Computed values

[B2GP-PLYP-D3(BJ)//ωB97X-D3(BJ)] gaseous SiH2MeCl, name: chloro(methyl)silane (remark: not checked against measurements): vertical ionization energy = 11.17 eV, IE_ad = 10.42 eV